- Ba2CuO3 in Immm: Boltzmann equation in the hybrid HSE06 (remark: without scattering by spins) ratio of largest to smallest principal lattice thermal conductivity at 300 K from the phonon Boltzmann equation at the HSE06 level 1.26, lowest directional lattice thermal conductivity at 300 K from the Boltzmann transport equation with HSE06 4.76 W m-1 K-1, average lattice thermal conductivity at 300 K from the Boltzmann transport equation (HSE06) 5.24 W m-1 K-1, isotropically averaged κph for 50 nm grains at 300 K at the HSE06 level 3.2 W m-1 K-1